With r2SCAN, we obtain for the Si 2p XPS peak of α-strontium metasilicate (No. 15) (reference: silicon, in space group 227) a binding energy relative to the valence band maximum of 99.38 eV, a core-level binding energy shift of 0.59 eV, an initial-state contribution to the core-level shift of -1.82 eV and a final-state contribution to the CLS of 2.41 eV.

Calculations on Gd3ScO6 (R-3) (at 300 K) with r2SCAN yield a frequency at 50% cumulative lattice thermal conductivity of 52 1/cm and a frequency at 90% cumulative lattice thermal conductivity of 107 1/cm.

With r²SCAN+rVV10, we obtain for rhombohedral tin telluride a percent a-axis strain at 1% volumetric strain of 0.22 and a Δc/c (%) per 1% ΔV/V of 0.56.

Calculations on In7RhGeO8 (F-43m) with r2SCAN yield an average volume per atom of 15 A^3/atom.

With r2SCAN, we obtain for In2WO6 (P42/mnm) a phonon free energy at 50 K of 65 meV per atom, a phonon free energy at 100 K of 64 meV per atom, a phonon free energy at 200 K of 54 meV per atom, a phonon free energy at 298 K of 37 meV per atom, a phonon free energy at 600 K of -51 meV per atom and a phonon free energy at 1000 K of -224 meV per atom.

With r²SCAN + SOC, we obtain for p-type transport in LaScGe2O7 (No. 5) a S at carrier concentration 1e+18 cm⁻³ and T = 900 K of 819 uV/K, a S at carrier concentration 1e+19 cm⁻³ and T = 900 K of 620 uV/K, a S at carrier concentration 1e+20 cm⁻³ and T = 900 K of 422 uV/K and a S at carrier concentration 1e+21 cm⁻³ and T = 900 K of 226 uV/K.

Calculations on rubidium barium phosphate (No. 62) with r2SCAN yield an RMS atomic displacement (Rb, a axis, 298 K) of 0.121 angstrom, an rms displacement of Rb along the b axis at 298 K of 0.101 angstrom, a r.m.s. amplitude of thermal vibration of Rb along the c-axis at T = 298 K of 0.109 angstrom, an RMS atomic displacement (Ba, a axis, 298 K) of 0.084 angstrom, an rms displacement of Ba along the b axis at 298 K of 0.104 angstrom and a r.m.s. amplitude of thermal vibration of Ba along the c-axis at T = 298 K of 0.092 angstrom.

With r2SCAN, we obtain for LaYV2O8 (No. 119) (remark: signs depend on the cell's orientation) a piezoelectric constant e15 of 0.07 C m⁻² and a piezoelectric constant e31 of -0.08 C m⁻².